Calculated properties

HSE run on CsMnBr3 (cesium manganese tribromide) [P63/mmc] (remark: not the ground state) finished: E_f = -1.66 eV/atom